Simulation summary

double perovskite Gd$_2$ZnTiO$_6$, temp. 600 K | r2SCAN | κ$_{lat}$: 2.1 W/(m K) | lattice thermal conductivity without isotope scattering: 2.1 W/(m K) | lattice thermal conductivity at a grain size of 100 nm: 1.8 W/(m K) | lattice thermal diffusivity: 0.62 mm²/s | isochoric heat capacity per unit volume: 3.35 MJ/(m³ K) | heat-capacity-weighted phonon–phonon linewidth in per cent of frequency: 7.8
Cs$_2$HfS$_3$ (space group Cmcm), temp. 300 K | r2SCAN+rVV10 | phonon frequency below which 50% of the heat is carried: 47 cm⁻¹ | phonon frequency below which 90% of the heat is carried: 298 cm⁻¹
KLiN$_2$H$_4$S$_2$O$_6$ (space group P2$_1$) | HSE06 | optical permittivity ε$_{opt}$: 2.20 | index of refraction: 1.48 | birefringence δ: 0.007 | sub-bandgap reflectance: 0.038 | electronic part of the polarisability (α$_{el}$): 12.8 Å³ per formula unit
Ca5As4 (space group Cmce) | HSE06+SOC | n$_i$ at 600 K: 7.8e+16 per cm³ | n$_i$ at 900 K: 1.9e+18 per cm³
K2PdBrCl3 (space group Amm2) | r2SCAN+rVV10 | K a-axis RMS displacement at 298 K: 0.146 angstrom | K rms displacement from equilibrium along b, ⟨u_b²⟩^(1/2), at 298 K: 0.168 angstrom | rms thermal displacement of K atoms parallel to c at 298 K: 0.165 angstrom | Pd a-axis RMS displacement at 298 K: 0.144 angstrom | Pd rms displacement from equilibrium along b, ⟨u_b²⟩^(1/2), at 298 K: 0.126 angstrom | rms thermal displacement of Pd atoms parallel to c at 298 K: 0.132 angstrom
Ba$_3$TiS$_5$ (space group I4/mcm), holes | HSE06+SOC | thermopower at 900 K for a doping level of 1e+18 cm⁻³: 676 μV K⁻¹ | thermopower at 900 K for a doping level of 1e+19 cm⁻³: 478 μV K⁻¹ | thermopower at 900 K for a doping level of 1e+20 cm⁻³: 288 μV K⁻¹ | thermopower at 900 K for a doping level of 1e+21 cm⁻³: 127 μV K⁻¹
GeRuS (space group Pmn2$_1$), temp. 600 K | r2SCAN | median phonon mean free path for heat conduction: 31 nm | median speed of heat-carrying phonons: 3.2 km s⁻¹ | median heat-carrier lifetime: 8.9 ps
Sr$_8$Cu$_3$In$_4$N$_5$ (space group Immm), holes | r2SCAN+SOC (remark: The undoped crystal's own electrons and holes change the coefficient by 10 μV/K or more up to 10²⁰ per cm³ at 300 K, up to 10²⁰ at 600 K and up to 10²¹ at 900 K, and the second set's often at heavier doping and lower temperature too. Those values, of which some even have their sign reversed, hang on the overlap, and on giving electrons and holes the same relaxation time. r2SCAN can close a real gap) | peak τ-scaled power factor σS²/τ at 300 K: 5.6 ×10¹⁰ W/(m K² s) | peak τ-scaled power factor σS²/τ at 600 K: 7.1 ×10¹⁰ W/(m K² s) | peak τ-scaled power factor σS²/τ at 900 K: 6.8 ×10¹⁰ W/(m K² s)